Simulation summary

We ran PBE on a 2D sheet of ordered In₀.₇₅Ga₀.₂₅Te (under an in-plane biaxial strain of +3%) and found that its computed smallest valence-to-conduction band gap at the same k-point is 0.925 eV.
We ran PBE+D3(BJ) on Hf2TiSnS8 (Cm) and found that its computed smallest valence-to-conduction band gap at the same k-point is 0.602 eV.
We ran HSE06@PBE on InGa3Al2Sb6 (Cm) and found that its computed smallest valence-to-conduction band gap at the same k-point is 0.672 eV.
We ran PBEsol on Na₂S (No. 194) and found that its computed smallest valence-to-conduction band gap at the same k-point is 1.597 eV.
When a 2D sheet of WS₂ (under an in-plane biaxial strain of -0.8%) is calculated with r2SCAN, the computed smallest valence-to-conduction band gap at the same k-point is 2.040 eV.
When CdCaF₄ (No. 123) (ε_biax = -0.8% in the (100) plane) is calculated with HSE06, the computed smallest valence-to-conduction band gap at the same k-point is 6.409 eV.
We ran HSE06@PBE on ordered ZnS₀.₃₇₅Se₀.₃₇₅Te₀.₂₅ (No. 156) and found that its computed smallest valence-to-conduction band gap at the same k-point is 1.283 eV.
We ran GW (G0W0@PBE) on Ga2AlSb3 (I-4m2) and found that its computed smallest valence-to-conduction band gap at the same k-point is 1.059 eV.